C8H7CoN3OS2 (#2) by r²SCAN+rVV10 → electric field gradient Vzz at Co 10.5 ×10²¹ V/m², Co-site field-gradient asymmetry parameter 0.65, abs(CQ) for Co 106 MHz, Co NQR frequency ν_NQR (highest line) 21.8 MHz, electric field gradient Vzz at O 26.1 ×10²¹ V/m², O-site field-gradient asymmetry parameter 0.40
Pd14CuSi (Amm2) by r2SCAN meta-GGA → electric field gradient Vzz at Cu 2.17 ×10²¹ V/m², Cu-site field-gradient asymmetry parameter 0.02, abs(CQ) for Cu 11.5 MHz, Cu NQR frequency ν_NQR (highest line) 5.77 MHz, electric field gradient Vzz at Si -1.63 ×10²¹ V/m², Si-site field-gradient asymmetry parameter 0.52
Y-Zn-Al compound Y3ZnAl (#63) by r2SCAN meta-GGA → electric field gradient Vzz at Al -0.23 ×10²¹ V/m², abs(CQ) for Al 0.798 MHz, Al NQR frequency ν_NQR (highest line) 0.229 MHz
TaFe4Ir (F-43m) by r2SCAN meta-GGA → electric field gradient Vzz at Ta 0.00 ×10²¹ V/m², electric field gradient Vzz at Fe -4.70 ×10²¹ V/m², Fe-site field-gradient asymmetry parameter 0.00, electric field gradient Vzz at Ir 0.00 ×10²¹ V/m²
lanthanum yttrium uranium oxide LaYUO6 (#163) by r2SCAN meta-GGA → electric field gradient Vzz at La 5.39 ×10²¹ V/m², La-site field-gradient asymmetry parameter 0.00, abs(CQ) for La 26.9 MHz, La NQR frequency ν_NQR (highest line) 5.76 MHz, electric field gradient Vzz at Y 8.60 ×10²¹ V/m², Y-site field-gradient asymmetry parameter 0.00
Ti-Cu-Ga compound Ti6CuGa (#123) by r2SCAN meta-GGA → electric field gradient Vzz at Cu 0.32 ×10²¹ V/m², Cu-site field-gradient asymmetry parameter 0.54, abs(CQ) for Cu 1.68 MHz, Cu NQR frequency ν_NQR (highest line) 0.881 MHz, electric field gradient Vzz at Ga -0.21 ×10²¹ V/m², Ga-site field-gradient asymmetry parameter 0.56
lanthanum zinc germanide LaZnGe (#194) by r2SCAN meta-GGA → electric field gradient Vzz at Zn 2.77 ×10²¹ V/m², Zn-site field-gradient asymmetry parameter 0.00, abs(CQ) for Zn 8.18 MHz, Zn NQR frequency ν_NQR (highest line) 2.45 MHz, electric field gradient Vzz at Ge -4.15 ×10²¹ V/m², Ge-site field-gradient asymmetry parameter 0.00
rhenium cobalt phosphide Re5Co2P12 (#58) by r2SCAN meta-GGA → electric field gradient Vzz at Co -1.61 ×10²¹ V/m², Co-site field-gradient asymmetry parameter 0.68, abs(CQ) for Co 16.4 MHz, Co NQR frequency ν_NQR (highest line) 3.33 MHz
Hf3NiPd2Al3 (P-62m) by r2SCAN meta-GGA → electric field gradient Vzz at Hf 8.82 ×10²¹ V/m², Hf-site field-gradient asymmetry parameter 0.38, abs(CQ) for Hf 719 MHz, Hf NQR frequency ν_NQR (highest line) 152 MHz, electric field gradient Vzz at Ni 2.29 ×10²¹ V/m², Ni-site field-gradient asymmetry parameter 0.00
Pd-Al compound Pd6Al (#166) by r2SCAN meta-GGA → electric field gradient Vzz at Al -0.35 ×10²¹ V/m², Al-site field-gradient asymmetry parameter 0.00, abs(CQ) for Al 1.23 MHz, Al NQR frequency ν_NQR (highest line) 0.369 MHz
SrInI3 (Cmcm) by r²SCAN+rVV10 → electric field gradient Vzz at Sr 1.14 ×10²¹ V/m², Sr-site field-gradient asymmetry parameter 0.05, abs(CQ) for Sr 8.38 MHz, Sr NQR frequency ν_NQR (highest line) 1.40 MHz, electric field gradient Vzz at In 3.12 ×10²¹ V/m², In-site field-gradient asymmetry parameter 0.28
MgAl2GeO6 (#15) by r2SCAN meta-GGA → electric field gradient Vzz at Mg -1.65 ×10²¹ V/m², Mg-site field-gradient asymmetry parameter 0.78, abs(CQ) for Mg 7.96 MHz, Mg NQR frequency ν_NQR (highest line) 2.18 MHz, electric field gradient Vzz at Al -1.86 ×10²¹ V/m², Al-site field-gradient asymmetry parameter 0.65
beryllium cadmium tin arsenide BeCdSn2As4 (#82) by r²SCAN+rVV10 → electric field gradient Vzz at As -17.0 ×10²¹ V/m², As-site field-gradient asymmetry parameter 0.69, abs(CQ) for As 128 MHz, As NQR frequency ν_NQR (highest line) 68.9 MHz
thallium silver hafnium sulfide TlAgHfS3 (#11) by r2SCAN meta-GGA → electric field gradient Vzz at Tl -7.17 ×10²¹ V/m², Tl-site field-gradient asymmetry parameter 0.42, electric field gradient Vzz at Ag -2.84 ×10²¹ V/m², Ag-site field-gradient asymmetry parameter 0.61, electric field gradient Vzz at Hf -9.34 ×10²¹ V/m², Hf-site field-gradient asymmetry parameter 0.97
FrLiMgPo2 (#119) by r²SCAN+rVV10 → electric field gradient Vzz at Fr -4.09 ×10²¹ V/m², Fr-site field-gradient asymmetry parameter 0.00, electric field gradient Vzz at Li -0.006 ×10²¹ V/m², Li-site field-gradient asymmetry parameter 0.00, abs(CQ) for Li 0.0056 MHz, Li NQR frequency ν_NQR (highest line) 0.0028 MHz
Y3Mg3RhCuAl (P-6) by r2SCAN meta-GGA → electric field gradient Vzz at Al 1.82 ×10²¹ V/m², Al-site field-gradient asymmetry parameter 0.00, abs(CQ) for Al 6.45 MHz, Al NQR frequency ν_NQR (highest line) 1.93 MHz
copper magnesium aluminum sulfide Cu2MgAlS4 (#121) by r2SCAN meta-GGA → electric field gradient Vzz at Cu 2.74 ×10²¹ V/m², Cu-site field-gradient asymmetry parameter 0.00, abs(CQ) for Cu 14.6 MHz, Cu NQR frequency ν_NQR (highest line) 7.28 MHz, electric field gradient Vzz at Mg 0.40 ×10²¹ V/m², Mg-site field-gradient asymmetry parameter 0.00
potassium lead tin chloride K2PbSnCl6 (#146) by r²SCAN+rVV10 → electric field gradient Vzz at Pb -5.88 ×10²¹ V/m², Pb-site field-gradient asymmetry parameter 0.00, electric field gradient Vzz at Sn -4.75 ×10²¹ V/m², Sn-site field-gradient asymmetry parameter 0.00
CaBPO5 (P3121) by r2SCAN meta-GGA → electric field gradient Vzz at Ca -4.92 ×10²¹ V/m², Ca-site field-gradient asymmetry parameter 0.43, abs(CQ) for Ca 4.85 MHz, Ca NQR frequency ν_NQR (highest line) 1.02 MHz, electric field gradient Vzz at B -0.91 ×10²¹ V/m², B-site field-gradient asymmetry parameter 1
barium nickel scandium selenide BaNiScSe3 (#2) by r²SCAN+rVV10 → electric field gradient Vzz at Ba -5.89 ×10²¹ V/m², Ba-site field-gradient asymmetry parameter 0.23, abs(CQ) for Ba 33.6 MHz, Ba NQR frequency ν_NQR (highest line) 17.0 MHz, electric field gradient Vzz at Ni 5.28 ×10²¹ V/m², Ni-site field-gradient asymmetry parameter 0.35
rhodium copper boride Rh5Cu5B2 (#216) by r2SCAN meta-GGA → electric field gradient Vzz at B -0.69 ×10²¹ V/m², B-site field-gradient asymmetry parameter 0.00, abs(CQ) for B 0.676 MHz, B NQR frequency ν_NQR (highest line) 0.338 MHz
Y(NO3)3 (P21/c) by r²SCAN+rVV10 → electric field gradient Vzz at Y -3.54 ×10²¹ V/m², Y-site field-gradient asymmetry parameter 0.58
Sr-Cu-Al compound Sr2CuAl7 (#115) by r2SCAN meta-GGA → electric field gradient Vzz at Sr 1.62 ×10²¹ V/m², Sr-site field-gradient asymmetry parameter 0.87, abs(CQ) for Sr 11.9 MHz, Sr NQR frequency ν_NQR (highest line) 1.86 MHz, electric field gradient Vzz at Cu -1.92 ×10²¹ V/m², Cu-site field-gradient asymmetry parameter 0.00
tetragonal TaRu by r2SCAN meta-GGA → electric field gradient Vzz at Ta 1.73 ×10²¹ V/m², Ta-site field-gradient asymmetry parameter 0.00, abs(CQ) for Ta 132 MHz, Ta NQR frequency ν_NQR (highest line) 28.3 MHz, electric field gradient Vzz at Ru 2.39 ×10²¹ V/m², Ru-site field-gradient asymmetry parameter 0.00